Computed values

In the lab, undoped N4Si3 (amorphous) shows a band gap of 5.0 eV (stoichiometric).
Q: What does HSE06 give for the point defect V$_{\mathrm{N}}^{×}$ in willemite-II N$_{4}$Si$_{3}$ (28 atoms/cell)?
A: The calculated widest DOS gap near the Fermi level E$_{F}$ is 2.417 eV, the calculated occupied-unoccupied gap is 0.000 eV, the net spin magnetisation per cell is 1 μ_B and the maximum local spin moment is 0.097 μ_B.